Calculated properties

amorphous oxide of Ga and Zn in the atomic ratio 1:1, O atom (neighbours Ga at 1.88 Å (which has 4 O), Zn at 1.97 Å (4 O), Ga at 2.00 Å (6 O)), defect-free, quenched sample 7, 1 eV broadening, energy scale calibrated to ZnO's measured peak / r2SCAN with a full core hole (remark: not checked against measurements; a learned potential made the glass) / O K-edge absorption cross section at the 1st of 3 peaks 1.31 Mb / σ$_{abs}$ at O K-edge peak 2 of 3 0.70 Mb / σ$_{abs}$ at the 3rd of 3 O K-edge peaks 0.42 Mb
diamond cubic silicon, In–Au defect pair (InSi–AuSi), charge -1, spin 1/2, about Cs symmetry, nucleus: Si with 3 Si at 2.32 to 2.35 Å and 1 Au at 2.35 Å, 4.13 Å from the atom with the most spin / r2SCAN on HSE06 geometries / local spin population from Voronoi analysis 0.003 electrons
the aqueous cleavage of the Ge-Ge bond of Ge(GeH3)(OH)2-GeH3 (a cluster model of germanium) by HF, 1 further explicit water, etchant at 1 mol/L, direct path with no adduct / ωB97M-V/SMD//B3LYP-D4 (remark: this method missed its lab check; ωB97M-V's barriers for Ge and SiGe are far above those from measured etch rates) / Gibbs free energy barrier at 25 °C (largest rise from the reactants or any preceding minimum) 176.7 kJ/mol / log10 of the reaction rate per bond in 1/s from the Eyring equation at 25 °C with 1 M etchant -18.2 / log10 of the dilute-limit bimolecular TST rate constant per bond in M⁻¹ s⁻¹ at 25 °C -18.2
hydroxylated α-cristobalite SiO$_2$(101) (single silanols, 4.9 OH/nm²), reaction O-SiCl3* + H2O + pyridine → O-SiCl2(OH)* + pyridine·HCl (co-reactant's ligand exchange; following O-H* + SiCl4 → O-SiCl3* + HCl; the grafted Si is bonded to one O of the surface), 1.63 nm² cell / r2SCAN+rVV10 (remark: this method missed its lab check on barriers; a higher saddle may lie on the way; the saddle covers only a later part of the step) / activation energy E$_a$ measured from the adsorbed state 0.14 eV / TS energy relative to isolated reactants -1.59 eV / overall barrier E$_b$ (biggest climb from any state to a downstream state, up to and including desorption) 1.50 eV
interstitial H near the Si(001)/HfSiO$_4$ interface, 0.2 Å into the amorphous HfSiO4 from interface 1, the upper (001) face of Si against HfSiO4, bonded to 1 Si at charge +1, bonded to 1 Si at charge -1 / hybrid DFT (HSE06) (remark: one site in one model; one charge is only metastable; not converged with the cell's size; its depth differs with its charge; this method missed its lab check; includes rebonding) / mass-weighted distortion ΔQ (+1/-1) 16.0 amu^½ Å
gaseous Se(NH2)(NEt2), name: amido(diethylamido)selenium / PBE0-D3(BJ)//ωB97X-D3(BJ) (remark: not checked against measurements) / vertical ionization energy 8.30 eV
aqueous-phase acidic hydrolysis of the silicon–nitrogen bond by H$_3$O⁺ in silicon nitride modeled as the SiF$_3$-NHSi(NH$_2$)$_3$ cluster, 3 further explicit waters, etchant at 1 mol/L, associative path / ωB97M-V/SMD//B3LYP-D4 (remark: this method missed its lab check) / ΔE$_{elec}$ of the reactant complex vs. separated reactants -80.1 kJ/mol / electronic energy of the first transition state (Si-O bond formation) relative to the separated reactants -75.1 kJ/mol / relative electronic energy of the first intermediate (adduct, separated reactants = 0) -97.6 kJ/mol / electronic energy ΔE of the second TS (transfer of H) measured from the separated reactants -93.5 kJ/mol / E$_{elec}$ rel. to isolated reactants (2nd intermediate, adduct) -125.7 kJ/mol / electronic energy of the third saddle point (H transfer) relative to the separated-reactant limit -83.7 kJ/mol
a single C adatom on W(211) / RPBE (remark: not checked against measurements) / E$_b$ of the adatom relative to the free atom (negative = bound) -7.166 eV